DFT results

Within GGA-PBEsol, the (0001) face of hexagonal Ni-Sn compound Ni3Sn (space group No. 194) (10.5 Å slab) is found to have a surface formation energy of 1.67 J/m^2. The (010) face of orthorhombic aluminum oxide (Al2O3) (space group No. 58) (9.7 Å slab) was studied in MACE-MPA-0 (machine-learned potential), where its surface formation energy equals 1.61 J/m^2. In experiments on Al2O3 (phase not stated), the mean surface energy is 0.9 J/m². Within r2SCAN+D3(BJ), the (11-20) face of rhombohedral Al4C3 (5.0 Å slab) (remark: doubtful: it includes the strain energy of another functional's geometry) is found to have a surface formation energy of 2.39 J/m^2. Within r2SCAN+rVV10, the (111) surface of AcH2 (space group Fm-3m) (6.7 Å film) (remark: doubtful: it includes the strain energy of another functional's geometry) is found to have a surface formation energy of 0.77 J/m^2. The (11-20) face of hexagonal lanthanum aluminum iodide (La2Al2I) (space group No. 194) (8.7 Å slab) was studied in PET-OMAD-S (machine-learned potential), where its surface formation energy equals 0.76 J/m^2. Within DFT-LDA, the (10-10) face of hexagonal C2NbSi (space group No. 186) (13.7 Å slab) is found to have a surface formation energy of 1.70 J/m^2. The (11-20) face of rhombohedral AlAsInSb (space group No. 160) (4.4 Å slab) was studied in PET-OMat-S (machine-learned potential), where its surface formation energy equals 0.41 J/m^2. The (110) face of tetragonal calcium zinc oxide (Ca4ZnO5) (space group No. 87) (5.3 Å slab) was studied in GGA-PBE, where its surface formation energy equals 1.10 J/m^2. The (001) face of monoclinic iridium platinum silicide (IrPtSi2) (space group No. 11) (18.3 Å slab) was studied in optB86b-vdW (remark: doubtful: it includes the strain energy of another functional's geometry), where its surface formation energy equals 2.18 J/m^2. The (001) face of B1 FRb (14.0 Å slab) was studied in WC (remark: doubtful: it includes the strain energy of another functional's geometry), where its surface formation energy equals 0.14 J/m^2. The (001) face of monoclinic Fe-Co compound Fe4Co (space group No. 12) (10.3 Å slab) was studied in RPBE (remark: doubtful: it includes the strain energy of another functional's geometry), where its surface formation energy equals 3.17 J/m^2. The (111) face of bcc Fe (5.7 Å slab) was studied in GGA-PBEsol (remark: doubtful: it includes the strain energy of another functional's geometry), where its surface formation energy equals 3.15 J/m^2. As measured, Fe (bcc, Im-3m) has a mean surface energy of 2.1 J/m².